formula	symmetry	method	remark	formation energy from the elements [eV/atom]
rhombohedral Ge4Si	R3m	rev-vdW-DF2	doubtful: it includes the strain energy of another functional's geometry	0.03
tetragonal AgBaNaGeSe4	I-4	DFT-PBEsol	-	-0.90
orthorhombic Zn4Ra2AsP3	Amm2	r2SCAN+rVV10	-	-0.78
rhombohedral In3AlO6	R3	r2SCAN+rVV10	-	-2.22
monoclinic Ag3ScAs2O8	C2/m	vdW-DF-C09	doubtful: it includes the strain energy of another functional's geometry	-1.31
tetragonal Cs2TeCl2Br4	I4/mmm	DFT-HSE06	-	-1.26
orthorhombic Ru2Ge	Immm	DFT (LDA)	-	0.12
monoclinic SnLi2Cs2O4	C2/m	DFT-PBEsol	-	-1.68
monoclinic AlGa3SeTeS4	Cm	DFT-PBEsol	-	-0.64
BaCaC4N4S4	C2	DFT-r2SCAN	-	-0.59
monoclinic Ge2TiF8	C2/m	rVV10	-	-2.81
trigonal FeInSrF6	P3m1	r2SCAN+rVV10	-	-2.96
orthorhombic GaAl3Ta4Zr4	Amm2	DFT-PBEsol	-	-0.30
monoclinic SnAg4In	C2/m	DFT (LDA)	doubtful: it includes the strain energy of another functional's geometry	0.00
tetragonal GaPdHf4	I422	DFT-HSE06	-	-0.45
tetragonal PbNb2	I4/mmm	PET-OMat-S (machine-learned potential)	-	0.16